Simulation summary

Fe2ClF5 (Imm2), element: Fe by r2SCAN+U+V → average linear-response Hubbard U (r2SCAN) 4.87 eV, r2SCAN linear-response inter-site V averaged over the ligands 1.03 eV
CuO (P42/mmc), element: Cu by r2SCAN+U+V → average linear-response Hubbard U (r2SCAN) 7.09 eV, r2SCAN linear-response inter-site V averaged over the ligands 0.78 eV